Calculated properties

Calculations on ErBiO4 (space group C2/c) with r²SCAN shifted to the HSE06 gap yield a long-wavelength refractive index of 2.25, a high-frequency dielectric constant of 5.06, an index of refraction at 589 nm of 2.43, a birefringence Δn at long wavelengths of 0.124, a birefringence at 589 nm of 0.136 and an absorption threshold for vertical transitions at α = 1 μm⁻¹ of 2.31 eV.

Calculations on CaKP$_3$O$_9$ (space group Pnma, no. 62) with r²SCAN shifted to the HSE06 gap yield a long-wavelength refractive index of 1.49, a high-frequency dielectric constant of 2.23, an index of refraction at 589 nm of 1.50, a birefringence Δn at long wavelengths of 0.022, a birefringence at 589 nm of 0.022 and an Abbe number V$_d$ of 79.